DFT results

compound, space group, system, theory, result
Cu2ZnGeTe4, I-4, -0.5% biaxial strain in the (110) plane, DFT-HSE06, computed VBM–CBM gap 0.68 eV
ordered HgS₀.₂Te₀.₈, Imm2, -, Stillinger-Weber (force field), lowest optical phonon frequency at Γ (imaginary shown as negative) 33.32 cm⁻¹
BaCa₄Cd, P4/mmm, -3% (001) biaxial strain, PET-OMAD-S (machine-learned potential), atomic volume 37.4 Å³/atom
Nb₂Ni, Fmmm, -, DFT-PBEsol, computed VBM–CBM gap 0.00 eV
Mg2Sc, Fd-3m, -, SevenNet-l3i5 (machine-learned potential), lowest optical phonon frequency at Γ (imaginary shown as negative) 65.25 cm⁻¹
AlLa₆SiZn₄, I4/mmm, -, DFT-r2SCAN, atomic volume 26.5 Å³/atom
TaGe₂ (tantalum digermanide), P6₂22, -, DFT-HSE06, DOS near EF (about ±0.2 eV) 0.308 states/eV per atom
ordered VSe₀.₂₅S₁.₇₅, R3m, -, vdW-DF2, DOS near EF (about ±0.4 eV) 0.607 states/eV per atom; spin polarisation in the vicinity of the Fermi level 67.74 %; largest on-site spin moment 1.137 Bohr magnetons; excess enthalpy over a mechanical mixture of R-3m VSe₂ and R-3m VS₂ -6.118 meV atom⁻¹